Crystal; Space group; Functional; Result
Ag2ZnSnTe3S; Cm; r2SCAN+rVV10; "n(Sn 5p) per atom summed over filled states 2.1; n(Te 5s) per atom summed over filled states 1.8; occupied Te 5s band center relative to the Fermi level -11.60 eV; n(Te 5p) per atom summed over filled states 4.6; occupied Te 5p band center relative to the Fermi level -2.93 eV; n(S 3p) per atom summed over filled states 4.9"
C30H24N4; P-1; r2SCAN+rVV10; "n(C 2p) per atom summed over filled states 2.7; DOS-weighted average of E − E_VBM over occupied C 2p states -5.79 eV; n(H 1s) per atom summed over filled states 0.7; DOS-weighted average of E − E_VBM over occupied H 1s states -6.92 eV; n(N 2p) per atom summed over filled states 3.5; DOS-weighted average of E − E_VBM over occupied N 2p states -5.67 eV"
CeNiGa; P-62m; DFT-r2SCAN; "n(Ga 4s) per atom summed over filled states 1.1; occupied Ga 4s band center relative to the Fermi level -6.47 eV; n(Ga 4p) per atom summed over filled states 2.1; occupied Ga 4p band center relative to the Fermi level -2.49 eV"
V3MoMn4; Pmmm; DFT-r2SCAN; "n(V 3d) per atom summed over filled states 3.9; occupied V 3d band center relative to the Fermi level -1.89 eV; n(Mo 4d) per atom summed over filled states 5.4; occupied Mo 4d band center relative to the Fermi level -2.78 eV; n(Mn 3d) per atom summed over filled states 5.8; occupied Mn 3d band center relative to the Fermi level -2.50 eV"
RbNaCd3S4; Cm; r2SCAN+rVV10; "n(Rb 4p) per atom summed over filled states 6.0; DOS-weighted average of E − E_VBM over occupied Rb 4p states -10.32 eV; n(Cd 4d) per atom summed over filled states 10; DOS-weighted average of E − E_VBM over occupied Cd 4d states -7.76 eV; n(S 3p) per atom summed over filled states 5.3; DOS-weighted average of E − E_VBM over occupied S 3p states -1.76 eV"
Ti2AgC; R-3m; DFT-r2SCAN; "n(Ti 3d) per atom summed over filled states 2.8; occupied Ti 3d band center relative to the Fermi level -2.22 eV; n(Ag 4d) per atom summed over filled states 9.8; occupied Ag 4d band center relative to the Fermi level -4.80 eV; n(C 2p) per atom summed over filled states 3.4; occupied C 2p band center relative to the Fermi level -3.54 eV"
Ca3YTi4O12; Pm; r2SCAN+U; "n(Y 4d) per atom summed over filled states 1.1; occupied Y 4d band center relative to the Fermi level -6.01 eV; n(Ti 3d) per atom summed over filled states 2.0; occupied Ti 3d band center relative to the Fermi level -5.99 eV; n(O 2p) per atom summed over filled states 5.1; occupied O 2p band center relative to the Fermi level -5.41 eV"
Y6Ge2AsTe3; C2/m; r2SCAN+rVV10; "n(Y 4d) per atom summed over filled states 2.0; n(Ge 4s) per atom summed over filled states 1.4; occupied Ge 4s band center relative to the Fermi level -8.26 eV; n(Ge 4p) per atom summed over filled states 3.3; occupied Ge 4p band center relative to the Fermi level -1.80 eV; n(As 4s) per atom summed over filled states 1.5"
Mg3Pt4Sn; I4/mmm; DFT-r2SCAN; "n(Pt 5d) per atom summed over filled states 9.3; occupied Pt 5d band center relative to the Fermi level -3.73 eV; n(Sn 5s) per atom summed over filled states 1.5; occupied Sn 5s band center relative to the Fermi level -8.66 eV; n(Sn 5p) per atom summed over filled states 3.1; occupied Sn 5p band center relative to the Fermi level -4.74 eV"
K2SeS3; P21/c; r2SCAN+rVV10; "n(K 3p) per atom summed over filled states 6.0; DOS-weighted average of E − E_VBM over occupied K 3p states -12.50 eV; n(Se 4p) per atom summed over filled states 3.5; n(S 3p) per atom summed over filled states 4.8; DOS-weighted average of E − E_VBM over occupied S 3p states -1.31 eV"
Y3Co2Au; P4/mmm; DFT-r2SCAN; "n(Y 4d) per atom summed over filled states 2.3; occupied Y 4d band center relative to the Fermi level -1.88 eV; n(Co 3d) per atom summed over filled states 7.8; occupied Co 3d band center relative to the Fermi level -1.80 eV; n(Au 5d) per atom summed over filled states 9.6; occupied Au 5d band center relative to the Fermi level -5.06 eV"
LiInRh4O8; F-43m; DFT-r2SCAN; "n(In 5s) per atom summed over filled states 0.6; DOS-weighted average of E − E_VBM over occupied In 5s states -6.02 eV; n(In 5p) per atom summed over filled states 0.7; DOS-weighted average of E − E_VBM over occupied In 5p states -5.49 eV; n(Rh 4d) per atom summed over filled states 7.3; DOS-weighted average of E − E_VBM over occupied Rh 4d states -2.24 eV"
CeBr3; P63/m; r2SCAN+U; "n(Ce 5d) per atom summed over filled states 1.6; n(Ce 4f) per atom summed over filled states 1.2; DOS-weighted average of E − E_VBM over occupied Ce 4f states -0.17 eV; n(Br 4p) per atom summed over filled states 5.3; DOS-weighted average of E − E_VBM over occupied Br 4p states -2.15 eV"
V2Rh3Cu; Cmmm; DFT-r2SCAN; "n(V 3d) per atom summed over filled states 3.8; occupied V 3d band center relative to the Fermi level -2.42 eV; n(Rh 4d) per atom summed over filled states 8.3; occupied Rh 4d band center relative to the Fermi level -3.21 eV; n(Cu 3d) per atom summed over filled states 9.7; occupied Cu 3d band center relative to the Fermi level -3.22 eV"
Ir2ZnSi; Cmcm; DFT-r2SCAN; "n(Ir 5d) per atom summed over filled states 8.2; occupied Ir 5d band center relative to the Fermi level -3.47 eV; n(Zn 3d) per atom summed over filled states 10; occupied Zn 3d band center relative to the Fermi level -7.56 eV; n(Si 3p) per atom summed over filled states 2.8; occupied Si 3p band center relative to the Fermi level -5.62 eV"
Pd4AuSn; C2/m; DFT-r2SCAN; "n(Pd 4d) per atom summed over filled states 9.4; occupied Pd 4d band center relative to the Fermi level -2.59 eV; n(Au 5d) per atom summed over filled states 9.7; occupied Au 5d band center relative to the Fermi level -4.48 eV; n(Sn 5s) per atom summed over filled states 1.4; occupied Sn 5s band center relative to the Fermi level -8.22 eV"
K3SiPo3; C2/m; r2SCAN+rVV10; "n(K 3p) per atom summed over filled states 6.0; DOS-weighted average of E − E_VBM over occupied K 3p states -14.15 eV; n(Si 3p) per atom summed over filled states 2.5; DOS-weighted average of E − E_VBM over occupied Si 3p states -3.77 eV; n(Po 6p) per atom summed over filled states 4.8; DOS-weighted average of E − E_VBM over occupied Po 6p states -1.35 eV"
Er3Ir3Ga8; Immm; DFT-r2SCAN; "n(Er 5d) per atom summed over filled states 2.1; occupied Er 5d band center relative to the Fermi level -2.86 eV; n(Ir 5d) per atom summed over filled states 8.0; occupied Ir 5d band center relative to the Fermi level -2.96 eV; n(Ga 4s) per atom summed over filled states 1.0; occupied Ga 4s band center relative to the Fermi level -7.15 eV"
HoV6Sn6; P6/mmm; DFT-r2SCAN; "n(Ho 5d) per atom summed over filled states 2.5; occupied Ho 5d band center relative to the Fermi level -2.34 eV; n(V 3d) per atom summed over filled states 4.0; occupied V 3d band center relative to the Fermi level -1.41 eV; n(Sn 5s) per atom summed over filled states 1.4; occupied Sn 5s band center relative to the Fermi level -7.67 eV"
CsRbAgP; P21/m; r2SCAN+rVV10; "n(Cs 5p) per atom summed over filled states 5.9; DOS-weighted average of E − E_VBM over occupied Cs 5p states -9.73 eV; n(Rb 4p) per atom summed over filled states 6.0; DOS-weighted average of E − E_VBM over occupied Rb 4p states -12.22 eV; n(Ag 4d) per atom summed over filled states 9.8; DOS-weighted average of E − E_VBM over occupied Ag 4d states -4.15 eV"
Sr2Rh4InGa3; P-4m2; DFT-r2SCAN; "n(Rh 4d) per atom summed over filled states 8.6; occupied Rh 4d band center relative to the Fermi level -2.14 eV; n(In 5s) per atom summed over filled states 1.2; occupied In 5s band center relative to the Fermi level -5.96 eV; n(In 5p) per atom summed over filled states 2.0; occupied In 5p band center relative to the Fermi level -3.16 eV"
Rh4Al; I4/m; DFT-r2SCAN; "n(Rh 4d) per atom summed over filled states 8.2; occupied Rh 4d band center relative to the Fermi level -2.93 eV; n(Al 3p) per atom summed over filled states 2.1; occupied Al 3p band center relative to the Fermi level -3.95 eV"
LaMn2C3; Cmcm; DFT-r2SCAN; "n(C 2p) per atom summed over filled states 3.2; occupied C 2p band center relative to the Fermi level -4.54 eV"
Ca3MnAl3Si2; P-62m; DFT-r2SCAN; "n(Mn 3d) per atom summed over filled states 5.6; occupied Mn 3d band center relative to the Fermi level -3.06 eV; n(Al 3p) per atom summed over filled states 2.6; occupied Al 3p band center relative to the Fermi level -2.68 eV; n(Si 3p) per atom summed over filled states 3.6; occupied Si 3p band center relative to the Fermi level -2.13 eV"
Cu2GaSnTe4; I-42m; r2SCAN+rVV10; "n(Cu 3d) per atom summed over filled states 9.8; occupied Cu 3d band center relative to the Fermi level -2.74 eV; n(Ga 4s) per atom summed over filled states 1.2; occupied Ga 4s band center relative to the Fermi level -7.85 eV; n(Ga 4p) per atom summed over filled states 1.9; n(Sn 5s) per atom summed over filled states 1.7"
Y4AgGa3; P4/mmm; DFT-r2SCAN; "n(Y 4d) per atom summed over filled states 2.1; occupied Y 4d band center relative to the Fermi level -2.15 eV; n(Ag 4d) per atom summed over filled states 9.7; occupied Ag 4d band center relative to the Fermi level -5.27 eV; n(Ga 4s) per atom summed over filled states 1.2; occupied Ga 4s band center relative to the Fermi level -6.39 eV"
LaCu2Al2; I4/mmm; DFT-r2SCAN; "n(La 5d) per atom summed over filled states 2.2; occupied La 5d band center relative to the Fermi level -2.10 eV; n(La 4f) per atom summed over filled states 0.2; occupied La 4f band center relative to the Fermi level -1.62 eV; n(Cu 3d) per atom summed over filled states 9.7; occupied Cu 3d band center relative to the Fermi level -3.32 eV"
C15H13Cl2NO2; P-1; r2SCAN+rVV10; "n(C 2p) per atom summed over filled states 2.7; DOS-weighted average of E − E_VBM over occupied C 2p states -5.34 eV; n(H 1s) per atom summed over filled states 0.7; DOS-weighted average of E − E_VBM over occupied H 1s states -6.03 eV; n(O 2p) per atom summed over filled states 4.4; DOS-weighted average of E − E_VBM over occupied O 2p states -4.65 eV"
Y3SbAs2; P-3m1; r2SCAN+rVV10; "n(Y 4d) per atom summed over filled states 1.9; n(Sb 5s) per atom summed over filled states 1.5; occupied Sb 5s band center relative to the Fermi level -8.98 eV; n(Sb 5p) per atom summed over filled states 3.9; occupied Sb 5p band center relative to the Fermi level -2.06 eV; n(As 4s) per atom summed over filled states 1.5"
C6H6AgNO3S; P2_1/c; r2SCAN+rVV10; "n(N 2p) per atom summed over filled states 4.1; DOS-weighted average of E − E_VBM over occupied N 2p states -6.10 eV; n(H 1s) per atom summed over filled states 0.6; DOS-weighted average of E − E_VBM over occupied H 1s states -6.56 eV; n(S 3p) per atom summed over filled states 1.5; DOS-weighted average of E − E_VBM over occupied S 3p states -7.42 eV"
La3Al4Ge2; C2/m; DFT-r2SCAN; "n(La 5d) per atom summed over filled states 2.2; occupied La 5d band center relative to the Fermi level -1.79 eV; n(La 4f) per atom summed over filled states 0.1; occupied La 4f band center relative to the Fermi level -1.69 eV; n(Al 3p) per atom summed over filled states 2.1; occupied Al 3p band center relative to the Fermi level -2.56 eV"
MnZr(BO3)2; R-3; r2SCAN+U; "n(O 2p) per atom summed over filled states 5.0; DOS-weighted average of E − E_VBM over occupied O 2p states -3.94 eV"